DFT results

hybrid DFT (HSE06) run on InGaZnO4 (indium gallium zinc oxide) (P2/m), N-vacancy pair (NO–VO), with its cations ordered, in its lowest form at each charge (remark: the pair may not be bound; the supercell may bias an open shell's anisotropy; it may have changed its form; not checked against measurements) finished: formation energy relative to the unstrained crystal at -1.5% hydrostatic volume strain, charge +2, Fermi energy at the valence band edge = 132 meV
DFT (r2SCAN) run on a-Ga-Zn-O (cation ratio Ga:Zn = 5:1), Ga atom (neighbours O at 1.86, 1.86, 1.87 and 1.95 Å; nearest metal Ga at 3.05 Å; 4.72 Å from the defect) at an O vacancy (charge +1; the missing O was bonded to 2 Ga and 1 Zn; nearest metals Ga at 1.8 Å, Ga at 2.1 Å, Zn at 2.4 Å, Ga at 2.8 Å and Ga at 3.2 Å) (remark: a learned potential made the glass; this form is never the stable one in HSE06) finished: local s spin magnetization inside the PAW sphere = 0.011 electrons, l = 1 projected spin population in the atom's PAW augmentation sphere = 0.005 electrons, d-orbital spin population in the atom's PAW sphere = 0.002 electrons